Simulation summary

A neutral Li interstitial defect in orthorhombic TiHf2NbO8 [Cmmm] (24-atom cell) was studied in AM05, where its total spin magnetic moment of the cell equals 2.98 Bohr magnetons and its largest local spin magnetic moment μ_spin equals 0.756 Bohr magnetons.
K substituting for Sr in brownmillerite Sr2In2O5 [Ima2] (25% K) was studied in DFT-PBEsol (remark: doubtful), where its total spin magnetic moment of the cell equals 0.499 Bohr magnetons and its largest local spin magnetic moment μ_spin equals 0.168 Bohr magnetons.
P on the C site (site 2 of 2) in monoclinic LiC2O2 [C2/m] (1 in 20) was studied in r²SCAN+D4, where its total spin magnetic moment of the cell equals 1 Bohr magnetons and its largest local spin magnetic moment μ_spin equals 0.138 Bohr magnetons.
Within DFT (LDA), Cr substituting for Cu in chalcopyrite CuAlS2 [I-42d] (1 in 10) is found to have a total spin magnetic moment of the cell of 5 Bohr magnetons and a largest local spin magnetic moment μ_spin of 4.498 Bohr magnetons.
Within DFT-r2SCAN, Sc on the Ge site (site 1 of 2) in orthorhombic germanium diselenide (GeSe2) [Fdd2] (1 in 12) (remark: doubtful) is found to have a total spin magnetic moment of the cell of 0.333 Bohr magnetons and a largest local spin magnetic moment μ_spin of 0.052 Bohr magnetons.
A neutral Pb-on-S antisite defect in trigonal MgPb2S2Se [P-3m1] (24-atom cell) was studied in DFT-PBEsol (remark: doubtful: the moment doesn't fit the electron count, so bands are partly filled on this k-mesh), where its total spin magnetic moment of the cell equals 1.657 Bohr magnetons and its largest local spin magnetic moment μ_spin equals 0.328 Bohr magnetons.
A neutral K-site vacancy in rhombohedral Fr3K2AgSb2 [R-3m] (32-atom cell) was studied in DFT-r2SCAN, where its total spin magnetic moment of the cell equals 0.982 Bohr magnetons and its largest local spin magnetic moment μ_spin equals 0.058 Bohr magnetons.
Within mTASK, As on the Te site in monoclinic CsNaHgTe2 [C2/m] (1 in 12) is found to have a total spin magnetic moment of the cell of 1 Bohr magnetons and a largest local spin magnetic moment μ_spin of 0.409 Bohr magnetons.
Cd on the Y site (site 1 of 3) in monoclinic yttrium(III) oxide [C2/m] (1 in 18) was studied in AM05, where its total spin magnetic moment of the cell equals 0.995 Bohr magnetons and its largest local spin magnetic moment μ_spin equals 0.149 Bohr magnetons.
Within DFT-PBEsol, Ca substituting for Rb in RbBaBr3 [Pmmn] (1 in 6) is found to have a total spin magnetic moment of the cell of 1 Bohr magnetons and a largest local spin magnetic moment μ_spin of 0.067 Bohr magnetons.
Within DFT-r2SCAN, Pt substituting for Ir in Ca2IrNiO6 [C2/m] (1 in 4) (remark: doubtful) is found to have a total spin magnetic moment of the cell of 15.07 Bohr magnetons.
Within r²SCAN+rVV10, As on the Ge site in tetragonal Zr3GeO8 [I-42m] (1 in 4) is found to have a total spin magnetic moment of the cell of 1 Bohr magnetons and a largest local spin magnetic moment μ_spin of 0.174 Bohr magnetons.
A neutral Sc-site vacancy (site 1 of 2) in monoclinic ordered Sc0.5Ga0.25Al0.25N [Pm] (32-atom cell) was studied in r²SCAN+D3(BJ), where its total spin magnetic moment of the cell equals 3 Bohr magnetons and its largest local spin magnetic moment μ_spin equals 0.657 Bohr magnetons.
A neutral H interstitial in orthorhombic Sr2PtH6 [Cmce] (36-atom cell) was studied in Hartree-Fock (remark: doubtful), where its total spin magnetic moment of the cell equals 0.000 Bohr magnetons and its largest local spin magnetic moment μ_spin equals 0.000 Bohr magnetons.
C on the N site (site 2 of 7) in rhombohedral Sc4Al3N7 [R3m] (14.3% C) was studied in BEEF-vdW (remark: doubtful), where its total spin magnetic moment of the cell equals 0.074 Bohr magnetons and its largest local spin magnetic moment μ_spin equals 0.033 Bohr magnetons.
Ti on the Cu site in stannite copper zinc tin sulfide (1 in 8) was studied in BEEF-vdW (remark: doubtful: the moment doesn't fit the electron count, so bands are partly filled on this k-mesh), where its total spin magnetic moment of the cell equals 1.535 Bohr magnetons and its largest local spin magnetic moment μ_spin equals 1.161 Bohr magnetons.